1. HfZrO4 [Pc], Al on Hf's site next to Y on Hf's site, polar orthorhombic phase, Hf and Zr in alternate (001) planes, charge -2, atom: O with 1 Al at 2.00 Å, 2 Zr at 2.08 to 2.22 Å and 1 Y at 2.45 Å, 2.0 Å from the defect: DFT-r2SCAN Bader charge of O (ground state) -1.43 e, change in the Bader charge of O (from the perfect crystal) -0.09 e
2. α-SnO, yttrium-yttrium pair (YSn–YSn), in the q = +2 charge state: DFT-r2SCAN Bader charge of O (one atom 0.9 Å from the defect's centre) -1.41 e, Bader charge of Sn (one atom 1.7 Å from the defect's centre) 1.32 e, Bader charge of O (one atom 2.1 Å from the defect's centre) -1.33 e, Bader charge of O (one atom 3.0 Å from the defect's centre) -1.31 e, Bader charge of O (one atom 3.1 Å from the defect's centre) -1.34 e, Bader charge of O (one atom 3.3 Å from the defect's centre) -1.34 e
3. monoclinic HfO₂ [P2₁/c, #14], carbon-barium pair (CO–BaHf), +2 charge state, on the oxygen site with 3 hafnium neighbors between 2.04 and 2.14 Å: DFT-r2SCAN Bader charge of O (one atom 2.0 Å from the defect's centre) -1.31 e, Bader charge of Hf (one atom 2.4 Å from the defect's centre) 2.58 e, Bader charge of Hf (one atom 2.6 Å from the defect's centre) 2.56 e, Bader charge of O (one atom 2.6 Å from the defect's centre, the lower in value of 2 sorts there) -1.38 e, Bader charge of O (one atom 2.6 Å from the defect's centre, the higher in value of 2 sorts there) -1.32 e, Bader charge of O (one atom 2.7 Å from the defect's centre, the lower in value of 2 sorts there) -1.34 e
4. zircon-type ZrSiO₄, phosphorus-fluorine pair (PSi–FO), in the q = 0 charge state: DFT-r2SCAN Bader charge of O (one atom 1.5 Å from the defect's centre) -1.47 e, Bader charge of O (mean over 2 atoms 1.8 Å from the defect's centre) -1.46 e, Bader charge of Zr (one atom 2.8 Å from the defect's centre) 2.78 e, Bader charge of O (mean over 2 atoms 3.1 Å from the defect's centre) -1.48 e, Bader charge of O (mean over 2 atoms 3.5 Å from the defect's centre) -1.48 e, Bader charge of Zr (one atom 3.5 Å from the defect's centre) 2.76 e
5. anatase TiO₂(101) fluorinated to 5.2 terminal and 5.2 bridging F per nm², O atom (bonded to H and C; donating an H bond to F) of intact adsorbed acetic acid, adsorption density 0.86 nm⁻²: r2SCAN on r2SCAN+rVV10 geometries Bader charge of O (ground state) -1.21 e, Bader charge of O (with the core hole, counting its charge) -0.71 e, adsorbate's gain of Bader electrons with the core hole (which overstates the charge transfer) 0.16
6. OH-terminated m-ZrO₂(1̄11) (4.5 bridging OH nm⁻²), surface O atom (bonded to H and Zr, and to Hf of the adsorbate; donating an H bond to O; 0.9 Å above the adsorbate-free surface's top heavy atom) beside reacted Hf(NEt2)4 (turned into C16H41HfN4 (with H from the slab, on O)), adsorption density 0.56 nm⁻²: r2SCAN on r2SCAN+rVV10 geometries (remark: other products may be lower) Bader charge of O (ground state) -1.36 e, Bader charge of O (with the core hole, counting its charge) -0.94 e
7. zircon-type HfSiO₄, hydrogen-vacancy pair (Hᵢ–Vac_O), in the q = +1 charge state: DFT-r2SCAN (remark: the H fills the vacancy) Bader charge of O (mean over 2 atoms 2.8 Å from the defect's centre) -1.48 e, Bader charge of O (mean over 2 atoms 3.1 Å from the defect's centre) -1.48 e, Bader charge of Si (one atom 3.2 Å from the defect's centre) 3.19 e, Bader charge of O (one atom 3.3 Å from the defect's centre) -1.48 e, Bader charge of Si (one atom 4.0 Å from the defect's centre) 3.18 e, Bader charge of O (one atom 4.2 Å from the defect's centre) -1.45 e
8. hydroxylated (0001) slab of hexagonal La₂O₃ (OH coverage: 10.0 nm⁻²), surface O atom (bonded to 5 La; 3.3 Å below the adsorbate-free surface's top heavy atom) beside the adsorbed product of the step O-H* + AlCl3 → O-AlCl2* + HCl, adsorption density 0.83 nm⁻²: r2SCAN on r2SCAN+rVV10 geometries (remark: one of several forms of this termination; the surface is metastable, as it has a lower form; the product may have lower forms; a little less sure, as it converged slowly) Bader charge of O (with the core hole, counting its charge) -0.85 e
9. bare Si₀.₅Ge₀.₅(100) in the p(2×2) buckled-dimer reconstruction, O atom (bonded to 2 Si of the surface) of adsorbed atomic O, adsorption density 0.82 nm⁻²: r2SCAN on r2SCAN+rVV10 geometries (remark: one random arrangement of the alloy; a bond of the surface opens) Bader charge of O (ground state) -1.64 e, Bader charge of O (with the core hole, counting its charge) -0.99 e, adsorbate's gain of Bader electrons with the core hole (which overstates the charge transfer) 0.35
10. β-Ga2O3 [C2/m], Be on Ga's site next to Cl on O's site, charge 0, on the Ga site with 4 O at 1.84 to 1.87 Å and the O site with 3 Ga at 1.84 to 1.94 Å: DFT-r2SCAN Bader charge of O (mean over 2 atoms 3.9 Å from the defect's centre) -1.31 e, Bader charge of O (mean over 2 atoms 4.0 Å from the defect's centre) -1.30 e, Bader charge of O (mean over 2 atoms 5.0 Å from the defect's centre) -1.31 e
11. hexagonal GeO₂, silicon-fluorine pair (SiGe–FO), in the q = +1 charge state: DFT-r2SCAN Bader charge of O (one atom 3.5 Å from the defect's centre) -1.45 e, Bader charge of Ge (one atom 3.5 Å from the defect's centre) 2.52 e, Bader charge of O (one atom 3.8 Å from the defect's centre) -1.26 e, Bader charge of Ge (one atom 3.8 Å from the defect's centre) 2.52 e, Bader charge of Ge (one atom 3.9 Å from the defect's centre) 2.54 e, Bader charge of O (one atom 4.2 Å from the defect's centre) -1.28 e
12. cubic Y2O3 [Ia-3], Hf on Y's site next to N on O's site, charge 0, on the Y site with 6 O at 2.25 to 2.33 Å: DFT-r2SCAN Bader charge of O (one atom 3.1 Å from the defect's centre) -1.45 e, Bader charge of O (one atom 3.4 Å from the defect's centre) -1.46 e, Bader charge of Y (one atom 3.6 Å from the defect's centre) 2.20 e, Bader charge of O (one atom 3.6 Å from the defect's centre) -1.46 e, Bader charge of O (one atom 3.7 Å from the defect's centre) -1.47 e, Bader charge of Y (one atom 3.8 Å from the defect's centre) 2.20 e
13. hydroxylated α-Al₂O₃(0001) slab carrying 15.3 bridging OH groups per square nanometer of surface, surface O atom (bonded to 2 Al, and to Al of the adsorbate; accepting an H bond from O; 0.1 Å below the adsorbate-free surface's top heavy atom) beside the adsorbed product of the step O-AlMe(OiPr)* + O3 → O-Al(OiPr)(OOOMe)* (earlier: AlMe2(OiPr) monomer binds at O-H and loses Me as CH4), adsorption density 0.73 nm⁻²: r2SCAN on r2SCAN+rVV10 geometries (remark: the product may have lower forms) Bader charge of O (ground state) -1.64 e, Bader charge of O (with the core hole, counting its charge) -0.92 e
14. adsorbate-free Mo(110), O atom (bonded to C, and to 2 Mo of the surface; one of 2 alike) of intact adsorbed Co(CO)3(NO), adsorption density 0.89 nm⁻²: r2SCAN on r2SCAN+rVV10 geometries Bader charge of O (ground state) -1.17 e, Bader charge of O (with the core hole, counting its charge) -0.77 e, adsorbate's gain of Bader electrons with the core hole (which overstates the charge transfer) 0.80
15. adsorbate-free Cu(100), O atom (bonded to H, and to 4 Cu of the surface) of intact adsorbed OH, adsorption density 0.99 nm⁻²: r2SCAN on r2SCAN+rVV10 geometries Bader charge of O (ground state) -1.27 e, Bader charge of O (with the core hole, counting its charge) -0.90 e, adsorbate's gain of Bader electrons with the core hole (which overstates the charge transfer) 0.46
16. MgO, lithium-fluorine pair (LiMg–FO), in the q = 0 charge state: DFT-r2SCAN Bader charge of O (mean over 4 atoms 2.4 Å from the defect's centre) -1.66 e, Bader charge of Mg (mean over 4 atoms 2.4 Å from the defect's centre) 1.67 e, Bader charge of O (one atom 3.2 Å from the defect's centre) -1.66 e, Bader charge of Mg (one atom 3.3 Å from the defect's centre) 1.67 e, Bader charge of Mg (mean over 4 atoms 3.7 Å from the defect's centre) 1.67 e
17. metal-insulator-metal stack (monoclinic HfO₂(010), Mo(110) electrodes, O excess of 5.6 atoms/nm²), O atom (bonded to 4 Hf at 2.15 to 2.33 Å; 2.4 Å from the defect's centre; 4.1 Å into the monoclinic HfO2(010) from the electrode's outer plane) at H on O's site (1.8 Å into the monoclinic HfO2(010) from the electrode's outer plane) in a stack: DFT-r2SCAN (remark: one small model of the interface) Bader charge of O (ground state) -1.39 e, gain of electrons on the atom with a core hole (in the bands within about 1 eV of the Fermi level) 0.00
18. bixbyite In₂O₃, molybdenum-gallium pair (MoIn–GaIn), +3 charge state, on the indium site with 6 oxygen neighbors between 2.13 and 2.23 Å: DFT-r2SCAN Bader charge of O (mean over 2 atoms 2.9 Å from the defect's centre) -1.27 e, Bader charge of O (one atom 3.5 Å from the defect's centre) -1.14 e, Bader charge of O (one atom 3.7 Å from the defect's centre) -1.26 e, Bader charge of In (one atom 3.8 Å from the defect's centre) 1.94 e, Bader charge of O (one atom 3.9 Å from the defect's centre) -1.29 e, Bader charge of O (one atom 4.1 Å from the defect's centre) -1.26 e
19. pristine InP(110), O atom (bonded to O, and to P of the surface) of intact adsorbed O2, adsorption density 0.68 nm⁻²: r2SCAN on r2SCAN+rVV10 geometries (remark: a bond of the surface opens) Bader charge of O (ground state) -0.83 e
20. pristine Cu₂O(111), surface O atom (bonded to 2 Cu, and to C of the adsorbate; 0.1 Å above the adsorbate-free surface's top heavy atom) beside intact adsorbed Mo(CO)6, adsorption density 0.81 nm⁻²: r2SCAN on r2SCAN+rVV10 geometries (remark: another termination may be more stable; the surface is metastable, as it has a lower form; partly dissociated, with a bond stretched by over 18%; includes a rearrangement of the slab; a bond of the surface opens; less sure, as electrons probably drifted into a level that the hole pulls down) Bader charge of O (with the core hole, counting its charge) -0.75 e
21. a-Al₂O₃ between two W(110) contacts (6.2 extra O/nm²), O atom (bonded to 3 Al at 1.70 to 1.86 Å; 2.7 Å from the defect's centre; 3.3 Å into the amorphous Al2O3 from the electrode's outer plane) at interstitial O (1.4 Å outside the electrode's outer plane) in a stack: DFT-r2SCAN (remark: one small model of the interface; the stack has a lower, rebuilt form) Bader charge of O (ground state) -1.72 e, gain of electrons on the atom with a core hole (in the bands within about 1 eV of the Fermi level) 0.00
22. rhombohedral LaAlO₃ [R3̄c, #167], hydrogen-silicon pair (Hᵢ–Si_Al), in the q = 0 charge state: DFT-r2SCAN Bader charge of O (one atom 2.9 Å from the defect's centre) -1.55 e, Bader charge of O (mean over 2 atoms 3.1 Å from the defect's centre) -1.56 e, Bader charge of O (one atom 3.2 Å from the defect's centre) -1.55 e, Bader charge of La (one atom 3.3 Å from the defect's centre) 2.14 e, Bader charge of O (one atom 3.3 Å from the defect's centre) -1.56 e, Bader charge of O (one atom 3.4 Å from the defect's centre) -1.50 e
23. clean wurtzite ZnO(101̄0), surface O atom (bonded to 3 Zn, and to Ga of the adsorbate; 0.1 Å above the adsorbate-free surface's top heavy atom; one of 2 alike) beside the adsorbed product of the step GaMe3 → GaMe2* + Me*, adsorption density 0.75 nm⁻²: r2SCAN on r2SCAN+rVV10 geometries (remark: the product may have lower forms) Bader charge of O (ground state) -1.29 e, Bader charge of O (with the core hole, counting its charge) -0.81 e, range of the initial-state O 1s shifts over the like atoms (highest less lowest) 0.27 eV
24. Ir(111) slab with a p(2×2) array of O adatoms in threefold fcc positions (¼ monolayer), O atom (bonded to C; O-C 1.14 Å; one of 4 alike) of intact adsorbed dicobalt hexacarbonyl tert-butylacetylene, adsorption density 0.98 nm⁻²: r2SCAN on r2SCAN+rVV10 geometries (remark: at best metastable, as a reacted form is lower) Bader charge of O (ground state) -1.13 e, range of the initial-state O 1s shifts over the like atoms (highest less lowest) 0.06 eV